Computed values

| Compound | Space group | System | Method | Result |
|---|---|---|---|---|
| hexagonal BiNa6Sb | P-6m2 | (11-20) surface plane, d_slab = 10.7 Å | DFT (LDA) | electron affinity 3.4 eV |
| hexagonal HfN2W | P-6m2 | (11-20) surface plane, d_slab = 7.3 Å | DFT-PBEsol | specific surface energy 1.2 J m⁻² |